* wurtzite gallium nitride (P6₃mc, #186), Mn–Ca defect pair (Mn_Ga–Ca_Ga), N↑ − N↓ equivalent to 3 μB at q = 0 and 4 μB at q = -1: DD-r2SCAN (remark: such barriers missed their lab check, and real ones can be far lower) ΔEb for electron capture, q = 0 (classical, from potential energy curves along the configuration coordinate) 0.68 eV, Eb (Marcus), electron capture, q = 0 0.90 eV, Marcus barrier for hole capture in charge state -1 0.27 eV
* aqueous species WO₂(C₇H₄O₃)(OH)₂²⁻, octahedral, singlet, ligand bound by 1 carboxyl O and 1 phenolic O; ligand, in any protonation state: salicylate: B3LYP-D4/C-PCM with 12 explicit outer waters mean W–O bond length to the ligand's phenol group 2.064 angstrom, ⟨r(W–O_carboxyl)⟩ 2.185 angstrom, average W=O bond length 1.769 angstrom, average W–OH bond length 1.974 angstrom, number of solute–outer water hydrogen bonds with the solute as donor 2, number of solute–outer water hydrogen bonds with the solute as acceptor 9
* platinum dialuminide (Fm-3m, #225), vacancy-mediated migration of Mn, occupying the Al lattice site, associated with a missing Al atom: optB86b-vdW on r2SCAN geometries (remark: not checked against measurements) solute–vacancy binding energy (positive = attractive) -0.01 eV
* amorphous mixed oxide of indium, gallium and zinc in the atomic proportions 1:4:1, O atom (bonded to 2 Ga and 1 Zn; 3.68 Å from the defect) at interstitial H (charge +1; as a hydroxyl; nearest metals Ga at 2.3 Å, Zn at 2.3 Å, Ga at 2.4 Å, Ga at 2.5 Å and In at 2.8 Å): LAK on r2SCAN geometries (remark: such values missed their lab check; a learned potential made the glass) ¹⁷O QCC (C_Q) 5.38 MHz
* substitutional In on the Si site near the a-SiO₂/a-InGaZnO₄ interface, model 2, a-SiO₂ side, 5.7 Å from interface 1, site with 4 O nearest neighbors: DFT-HSE06 (remark: one site in one model; this method missed its lab check) ε(0/-1) − E_VBM, a-InGaZnO₄ 0.46 eV, (0/-1) charge transition level below the CBM of amorphous InGaZnO₄ 2.16 eV, ε(0/-1) − E_VBM, a-SiO₂ 1.62 eV, (0/-1) charge transition level below the CBM of amorphous SiO₂ 5.85 eV
* free-standing rock-salt (Fm-3m) MgO(100) slab with 7 cation layers, 3×3 lateral cell (79 Å²), no adsorbates, 1 substitutional Sr at Mg sites, dopants in the film centre: r2SCAN+rVV10 (remark: not checked against measurements; the k-mesh can miss a band edge) energy from the valence band maximum to the vacuum level (average of both surfaces) 5.46 eV, mean electron affinity of the two faces 1.21 eV, theoretical energy gap (counting any surface states) 4.25 eV
* non-crystalline In-Zn oxide of metal composition In:Zn = 5:1, O atom (bonded to 3 In and 1 Zn; 3.29 Å from the defect) at interstitial H (charge -1; as a hydroxyl; nearest metals In at 2.6 Å, In at 2.8 Å, In at 2.8 Å, In at 2.8 Å and In at 2.8 Å): DFT-r2SCAN (remark: not checked against measurements; a learned potential made the glass; it may ionize in a larger cell; metals trap two of the electrons, and in HSE06 such forms are almost never as stable as charge +1; includes a lasting rearrangement of the glass; without the cell's charged background, about 0.2 eV higher per unit of positive charge; with the core hole its sign may differ) O 1s binding energy shift in the initial-state approximation, relative to the O mean in the pristine film 0.50 eV, initial-state ΔBE(O 1s) vs. the same atom without the defect 0.11 eV
* (111) face of bare nickel, ordered monolayer of the carboxylic acid C12H24O2 (R-COOH → RCOO* + ½ H2, R = undecyl), packing density 3.85 molecules/nm², 1 per supercell: rev-vdW-DF2 (remark: this kind of calculation missed its lab check; such changes were mostly too negative) work function change upon coating -1.26 eV
* the reaction WH2Cp2(g) + 5 HCHO(g) → W(s) + 5 C2H2(g) + 5 CO(g) + 6 H2(g): rev-vdW-DF2 (remark: this method missed its lab check, putting depositions too far uphill) ZPE-uncorrected reaction energy (electronic energies only) 12.42 eV, reaction free energy at 200 °C with each gas at 1 bar 4.14 eV, reaction free energy at 300 °C with each gas at 1 bar 2.69 eV, reaction free energy at 400 °C with each gas at 1 bar 1.23 eV
* gas-phase dissociative ionization e⁻ + MgPhCl → MgPh⁺ + Cl + 2 e⁻: PBE0-D3(BJ)//ωB97X-D3(BJ) (remark: not checked against measurements) thermodynamic threshold energy at 0 K 11.35 eV
* GaSb (F-43m), under a constant hydrostatic pressure of 4 GPa, in tension along [111], other stresses relaxed, stress and strain counted from the hydrostatic state: DFT-r2SCAN length of the most stretched Ga–Sb bond at 0% tensile strain 2.600 angstrom, length of the most stretched Ga–Sb bond at 1% tensile strain 2.613 angstrom, length of the most stretched Ga–Sb bond at 2.5% tensile strain 2.632 angstrom, length of the most stretched Ga–Sb bond at 5% tensile strain 2.671 angstrom, length of the most stretched Ga–Sb bond at 7.5% tensile strain 2.716 angstrom, length of the most stretched Ga–Sb bond at 10% tensile strain 2.765 angstrom
* protonolysis reaction Pt(CH₃)₂(CO)₂(g) + HI(g) → Pt(CH₃)I(CO)₂(g) + CH₄(g): transition-state theory with Eckart tunneling on CCSD(T)//ωB97X-D3(BJ) (remark: the same calculation in ωB97M-V missed its lab check on rates; its basis overbinds saddles with such heavy atoms, so the barrier is probably too low) log10 of the bimolecular rate constant in cm³/(molecule·s) at 100 °C (high-pressure limit) -21.7, log10 of the bimolecular rate constant in cm³/(molecule·s) at 200 °C (high-pressure limit) -20.0, log10 of the bimolecular rate constant in cm³/(molecule·s) at 300 °C (high-pressure limit) -18.9, log10 of the bimolecular rate constant in cm³/(molecule·s) at 400 °C (high-pressure limit) -18.1
* α-quartz germanium dioxide (P3₁21, #152), S replacing O (S_O), net magnetization 0 μB (q = +2), 1 μB (q = +1), metastable geometry for q = +1: DD-r2SCAN (remark: it has rearranged away from the named sites; the same atoms are lower as another defect; such values missed their lab check) classical (Franck-Condon) emission energy for radiative electron capture at charge +2 1.75 eV, vertical absorption energy for exciting an electron from the defect at charge +1 to the conduction band 5.57 eV, vertical transition energy for radiative hole capture, initial charge state +1 2.26 eV, vertical absorption energy for exciting a valence band electron to the defect at charge +2 6.08 eV
* interstitial H near the interface of SiO2 on 4H-SiC(11-20), 2.2 Å into the amorphous SiO2 from interface 1, bonded to 1 O at charge +1, bonded to 1 O at charge -1: HISS (remark: one site in one model; includes a wider rearrangement of the stack; the defect moves or rebonds away from this site; the H stays a proton, with its electrons on the stack's own atoms; its depth differs with its charge; the same calculation in HSE06 missed its lab check) Fermi level above the 4H-SiC VBM at which charge states +1 and -1 have equal formation energy 3.28 eV
* InF3(01-12), reaction In(PEt3)* + 3 F* → In vacancy + InF3(PEt3)(g) at a top In atom (originally bonded to 6 F), 1.17 nm² cell: r2SCAN+rVV10 (remark: not checked against measurements) desorption energy (E_des) of the etch product 4.83 eV
* elementary step CoH(PF₃)₄* + * → Co(PF₃)₄* + H* on Co(0001): optB88-vdW//rev-vdW-DF2 (remark: the same calculation in rev-vdW-DF2 missed its lab check; it probably has a faster way to split) Ea from the adsorbed reactant 0.31 eV, energy of the activated complex relative to the reactant in the gas phase -0.47 eV
* gaseous PhOMe, name: anisole: G0W0@ωB97X-D3(BJ)//ωB97X-D3(BJ) (remark: not checked against measurements) BE of occupied level 14 (levels counted from the highest, degeneracies grouped) 22.5 eV, BE of occupied level 15 (levels counted from the highest, degeneracies grouped) 23.7 eV, BE of occupied level 16 (levels counted from the highest, degeneracies grouped) 26.3 eV, BE of occupied level 17 (levels counted from the highest, degeneracies grouped) 32.5 eV
* CoCl2(10-14) with one added CoCl2 unit, reaction Co(CH3CN)2* + 2 Cl* → CoCl2(CH3CN)2(g) at the added Co atom (originally bonded to 4 Cl), 1.49 nm² cell: rev-vdW-DF2//r2SCAN+rVV10 (remark: not checked against measurements) desorption energy (E_des) of the etch product 1.51 eV
* zinc-blende indium phosphide (F-43m, #216), Tc replacing In (Tc_In), N↑ − N↓ equivalent to 2 μB at q = +2 and 1 μB at q = +1: DD-r2SCAN E(+2/+1) - E_VBM 0.14 eV, E_CBM - E(+2/+1) 1.34 eV
* 3C-gallium phosphide, H–N defect pair (Hᵢ–N_P), charge -1, C2v symmetry, local vibrational mode: the 4th highest of 6: DFT-r2SCAN (remark: the cell may be too small) harmonic frequency 539 cm^-1, harmonic LVM frequency (defect nitrogen as ¹⁵N instead of ¹⁴N) 522 cm^-1
* O dangling bond (backed by three Hf) with F in place of the O near the interface of amorphous HfO2 on monolayer MoS2, 2.0 Å into the a-HfO₂ from interface 1: HISS (remark: one site in one model; not checked against measurements) passivation reaction energy (negative if exothermic) exchanging atoms with F2 molecules and O2 molecules (Fermi level at mid-gap of monolayer MoS2) -2.50 eV
* reaction NH₃* → NH₂* + H* on Ru/Si-terminated CsCl-type RuSi(110) precovered with 10.3 Si per nm², surface cell area 0.97 nm²: harmonic transition-state theory on optB88-vdW//rev-vdW-DF2 (remark: the same calculation in rev-vdW-DF2 missed its lab check on clean surfaces' barriers) log10(kf/s⁻¹) at 200 °C 8.5, log10(kf/s⁻¹) at 300 °C 9.2, log10(kf/s⁻¹) at 400 °C 9.8, log10 of the reverse rate constant in s⁻¹ at 300 °C, per site at unit coverages 6.0, log10 of the reaction probability per incident gas molecule at 300 °C -0.5
* elementary step CHCF₂* + * → CCF₂* + H* on Ir(100): RPBE//rev-vdW-DF2 (remark: not checked against measurements) reaction energy relative to isolated adsorbed species, without coadsorbate interactions -0.31 eV
* AlN, layered hexagonal, buckling suppressed by constraint, cation-site dopants Li (4.17%) and P (4.17%), 0 GPa, Al₄₄Li₂P₂N₄₈ quasirandom supercell, single configuration: r2SCAN+rVV10 (remark: not checked against measurements) lattice constant a 3.282 angstrom, unit-cell dimension along the c axis 4.130 angstrom
* 3C-SiC (F-43m), Rh on Si's site, 3C polytype, charge -1, spin 1, about Cs symmetry, nucleus: Si with 4 C at 1.87 to 1.90 Å, 3.08 Å from the atom with the most spin, mean of 2 alike: DFT-HSE06 (remark: the ground state is unsure; the isotropic part lacks core polarization) isotropic HFCC of ²⁹Si -2.82 MHz, anisotropic part b of the silicon-29 hyperfine interaction (where A∥ = a + 2b) -0.28 MHz
* hydroxylated α-Al2O3(1-102), with 4.1 terminal OH and 4.1 bridging OH per nm², after replacing 5.8 OH per nm² by Cl, removal of one surface atom as AlCl3(g), 1.22 nm² surface cell: HSE06//r2SCAN+rVV10 (remark: not checked against measurements; a rebuilt layer, which a real surface needn't reach; an upper bound; the starting surface has a lower form) minimum removal energy over the sites sampled, any ligands coming from the surface 2.88 eV
* non-crystalline In-Ga oxide of metal composition In:Ga = 1:2, Ga atom (bonded to 5 O; 2.76 Å from the defect) at an O vacancy with one H 2.7 Å away (charge -1; as H on metal; the missing O was bonded to 1 In and 2 Ga; the metals nearest to the vacant site are Ga at 0.8 Å, In at 2.3 Å, Ga at 2.8 Å, Ga at 3.2 Å and Ga at 3.5 Å): DFT-r2SCAN (remark: such values missed their lab check; a learned potential made the glass; metals trap two of the electrons, and in HSE06 such forms are almost never as stable as charge +1) quadrupole interaction constant C_Q of the ⁷¹Ga nucleus -23.8 MHz, electric field gradient asymmetry parameter 0.56
* BaTiO₃/BaSnO₃ superlattice (perovskite structure, (001) orientation), 3 and 1 cation planes in turn, stress-free, space group Amm2, pseudocubic axes a ≤ b, single domain at 0 K and fixed strain: r2SCAN+rVV10 with PBEsol's Born charges and ε∞ (remark: this method missed its lab check; the cell is polar, so this may be a frozen ferroelectric's response) smallest eigenvalue of the static dielectric tensor 21.3, second-largest principal static dielectric constant 31.8, static dielectric constant κ along the highest-permittivity principal axis 48.8
* niobium arsenide (I4₁md, #109), free-standing (112) nanofilm (thickness 1.81 nm), 16 at. layers, dissimilar faces, top Nb-term., T = 300 K, I ∥ [1-10], atomic-sphere-projected: DFT-r2SCAN (remark: magnetic here, unlike the bulk, perhaps spuriously; functionals differ widely on its moments; another spin state competes; the density wasn't fully converged) ballistic conductance projected onto layer 1 from the top (Nb), normalised to the total 18.5 %, ballistic conductance projected onto layer 2 from the top (As), normalised to the total 1.3 %, ballistic conductance projected onto layer 3 from the top (Nb), normalised to the total 9.8 %, ballistic conductance projected onto layer 4 from the top (As), normalised to the total 1.0 %, ballistic conductance projected onto layer 5 from the top (Nb), normalised to the total 6.8 %, ballistic conductance projected onto layer 6 from the top (As), normalised to the total 0.7 %
* KTaO₃ (perovskite), (111) epitaxial film at a biaxial misfit strain of -2%, R-3m phase, pseudocubic axes chosen so that a ≤ b ≤ c: r2SCAN+rVV10 (remark: not checked against measurements) a 3.952 angstrom, lattice parameter b 3.952 angstrom, length of lattice vector c 3.952 angstrom, formula-unit volume 61.65 Å^3, average bond angle at the anions bridging octahedra 180.0 °, max(abs(α − 90°), abs(β − 90°), abs(γ − 90°)) 1.4 °
* diffusion of the pair of substitutional Cu and a vacancy on Ti sites along the Σ13 (510)[001] symmetric tilt grain boundary in rock-salt TiN: RPBE (remark: not checked against measurements) E_segr vs the same defect in bulk TiN (<0 = bound) -1.37 eV
* transfer of one hydrogen atom from SiH₄* to the surface, leaving SiH₃*, on Cl-modified NiSi(111) (Ni/Si-terminated, 6.9 preadsorbed Cl/nm²), surface cell area 1.16 nm²: optB88-vdW//rev-vdW-DF2 (remark: not checked against measurements; the layer rearranges into a higher form than its reference, and a lower one may exist) reaction energy relative to isolated adsorbed species, without coadsorbate interactions -0.06 eV